Calculated properties

Within LDA, the (001) facet of NaCrF6 [Fm-3m] (4.1 Å thick film) is found to have a magnetic moment per atom of 0.12 μB per atom. Within HISS+SOC, the (001) facet of SrSnF6 [Fm-3m] (17.5 Å thick film) is found to have a calculated band-gap energy of 8.62 eV.